Simulation summary

[hybrid DFT (HSE06)] HfGeO4 (space group Cmmm), -1.2% biaxial strain in the (100) plane: longest O bond length in the first coordination shell = 2.066 Å, strain perpendicular to the (100) plane = 0.615 %
[DFT (r2SCAN)] calcium ferrite-type Al₂CaO₄, +3% biaxial strain in the (001) plane: longest O bond length in the first coordination shell = 2.065 Å, strain perpendicular to the (001) plane = -1.838 %
[HSE06+D3] C4H5IN2O (space group P-1): longest O bond length in the first coordination shell = 1.399 Å
[DFT (r2SCAN)] InTi₃O (space group #63): longest O bond length in the first coordination shell = 2.215 Å
[DFT (r2SCAN)] brannerite-type V₂ZnO₆, -2% uniaxial strain along [001]: longest O bond length in the first coordination shell = 1.849 Å, average lateral strain = 0.329 %
[r²SCAN+rVV10] C₁₅Bi₂O₁₅W₃ (space group #2), at 2 GPa: longest O bond length in the first coordination shell = 1.151 Å
[HSE06+D3] C₁₂H₁₀Cl₂ZnN₂O₄ (space group #2), +1.5% uniaxial strain along [100]: longest O bond length in the first coordination shell = 1.236 Å, average lateral strain = -0.340 %
[hybrid DFT (HSE06)] WZnO₄ (space group #13), -2% biaxial strain in the (010) plane: longest O bond length in the first coordination shell = 2.132 Å, strain perpendicular to the (010) plane = 2.321 %
[DFT (r2SCAN)] KLiZnO2 (space group C2/m), +1.2% uniaxial strain along [001]: longest O bond length in the first coordination shell = 2.119 Å, average lateral strain = -0.261 %
[DFT (r2SCAN)] Mg2Cd3ZnO6 (space group P2/m), -0.5% uniaxial strain along [010]: longest O bond length in the first coordination shell = 2.547 Å, average lateral strain = 0.157 %
[DFT (r2SCAN)] antiperovskite Sr₃GeO (space group #62): longest O bond length in the first coordination shell = 2.568 Å
[DFT (r2SCAN)] TiLi₂Na₂S₂O₂ (space group #12), at 8 GPa: longest O bond length in the first coordination shell = 2.057 Å, ΔV/V = -10.28 %